| crystal | system | functional | remark | shortest W-W bond distance [Å] | longest W–W bond length [Å] | surface–adsorbate W–O bond length [Å] |
|---|---|---|---|---|---|---|
| pristine tungsten (110) substrate | surface W atom (bonded to 10 W, and to O of the adsorbate; 0.1 Å above the adsorbate-free surface's top heavy atom; one of 2 alike) beside intact adsorbed CO2, adsorption density 0.88 nm⁻² | r2SCAN+rVV10 | at best metastable, as a reacted form is lower | 2.70 | 3.20 | 2.26 |